DFT (PBEsol) predicts that Zn5Ag3Al4 (Cm) has a volume of 15 Å³ per atom.